Computed values

| Formula | System | Functional | Remark | Long-range Em from the lowest-energy site in the +1 charge state [eV] |
|---|---|---|---|---|
| interstitially incorporated H in amorphous In–Ga–Sn–Zn–O (atomic ratio In:Ga:Sn:Zn = 2:1:1:2) | N = 145 atoms, sample 2 | HISS | a learned potential made the glass; the activation energy is too high, to judge by measurements on In-Ga-Zn oxides | 1.33 |